Calculated properties

## aqueous cleavage of the Si-H bond of Si(SiH3)(CH3)(OH)-H (a cluster model of silicon with carbon) by HF, explicit solvation by 3 further H2O, 1 mol dm⁻³ etchant, by an associative mechanism
DLPNO-CCSD(T)/CBS//B3LYP-D4 plus ωB97M-V/SMD solvation results
remark: this method missed its lab check
ΔG of the reactant complex vs. separated reactants (25 °C): 24.6 kJ/mol
ΔG of the adduct intermediate with respect to the separate reactants at 25 °C: 83.8 kJ/mol
ΔG(TS2, Si–H cleavage + H transfer) vs. separated reactants at 25 °C: 79.4 kJ/mol
Gibbs free energy of the product complex relative to the separated reactants at 25 °C: -82.0 kJ/mol